Computed values

compound & system & theory & remark & E$_{ads}$ − E$_{ads}$(clean surface), positive if weaker [eV] \\
\hline
Ru(CH3C(O)CHC(CH2)O)(acac)2 adsorbed on Ru(0001) precovered with 15.7 Si per nm² & 1.59 nm² cell, acac: acetylacetonate & optB88-vdW//rev-vdW-DF2 & the same calculation in rev-vdW-DF2 missed its lab check on clean surfaces; close to its periodic image, so may depend on the cell's size; the search may have missed a lower arrangement of the layer; it binds differently on the clean surface & 0.97 \\
MoO$_{2}$I$_{2}$ adsorbed on B-precovered Mo(110) with 23.2 B atoms per nm² & slab cell with a surface area of 1.12 nm² & r2SCAN+rVV10//rev-vdW-DF2 & the same calculation in rev-vdW-DF2 missed its lab check on clean surfaces; it may split as it lands; it binds differently on the clean surface & 5.27 \\